Calculated properties

hybrid DFT (HSE06) predicts that Cs2Hg3I8 (space group Cm) has a theoretical maximum bandgap in the neighbourhood of the Fermi energy of 2.699 eV and a theoretical energy gap between occupied and unoccupied states of 2.699 eV.
MS-B86bl gives cubic CaSiO3 perovskite (space group Pm-3m) a theoretical maximum bandgap in the neighbourhood of the Fermi energy of 4.492 eV and a theoretical energy gap between occupied and unoccupied states of 4.492 eV.
hybrid DFT (HSE06) predicts that the neutral Ag self-interstitial (Ag_i) in AgI2Rb (space group I-4m2) (36-atom supercell) has a theoretical maximum bandgap in the neighbourhood of the Fermi energy of 2.398 eV and a largest local spin magnetic moment μ_spin of 0.163 Bohr magnetons.
vdW-DF-cx predicts that a two-dimensional crystal of S2Se4Zr3 has a theoretical maximum bandgap in the neighbourhood of the Fermi energy of 0.515 eV and a theoretical energy gap between occupied and unoccupied states of 0.515 eV.
HLE16 gives Cu2H3KO10S2 (space group C2/m) a theoretical maximum bandgap in the neighbourhood of the Fermi energy of 5.342 eV and a theoretical energy gap between occupied and unoccupied states of 0.340 eV.
DFT (r2SCAN) gives CrLiO4Rb (space group P31c) a theoretical maximum bandgap in the neighbourhood of the Fermi energy of 3.272 eV and a theoretical energy gap between occupied and unoccupied states of 3.272 eV.
DFT (r2SCAN) predicts that Mn substituting for Ir in IrAlF6 (space group R-3) (1 in 4) has a theoretical maximum bandgap in the neighbourhood of the Fermi energy of 2.679 eV and a theoretical energy gap between occupied and unoccupied states of 0.000 eV.
hybrid DFT (HSE06) gives the neutral O interstitial (O_i) in NaHCN2 (space group Pbcm) (40-atom supercell) a theoretical maximum bandgap in the neighbourhood of the Fermi energy of 4.635 eV and a theoretical energy gap between occupied and unoccupied states of 4.635 eV.
B1WC gives Pt substituting for Ni in NiC2O4 (space group P21/c) (1 in 4) (remark: not the ground state) a theoretical maximum bandgap in the neighbourhood of the Fermi energy of 1.894 eV, a theoretical energy gap between occupied and unoccupied states of 1.894 eV, a net μ_spin per cell of 6 Bohr magnetons and a largest local spin magnetic moment μ_spin of 1.715 Bohr magnetons.
DFT (PBEsol) predicts that Cl substituting for O (ClO) (site 1 of 2) in Sr2AlNbO6 (strontium aluminum niobate) (space group I4/m) (on 1 of 24 sublattice sites) has a theoretical maximum bandgap in the neighbourhood of the Fermi energy of 2.992 eV and a theoretical energy gap between occupied and unoccupied states of 0.000 eV.
DD-PBE0 predicts that Ga substituting for Ge (GaGe) in Cl4Cs2F2Ge (space group I4/mmm) (on 1 of 4 sublattice sites) (remark: doubtful: the k-mesh, or the interpolation on it, may be too coarse) has a theoretical maximum bandgap in the neighbourhood of the Fermi energy of 4.909 eV.
hybrid DFT (HSE06) gives Br substituting for S (site 2 of 2) in MgCd2S3 (space group Immm) (1 in 15) a theoretical maximum bandgap in the neighbourhood of the Fermi energy of 1.700 eV and a theoretical energy gap between occupied and unoccupied states of 0.000 eV.